Computed values

At the r²SCAN level, the bcc Mo Σ3 (111)[1-10] symmetric tilt GB with C at the boundary (interstitial, 1.45 solute atoms/nm²) shows a nearest-neighbor C-Mo distance (shortest) of 2.13 Å, a Bader charge qB of the C impurity of -1.50 e and an increase in normal expansion over the pure, solute-free grain boundary of 0.08 Å.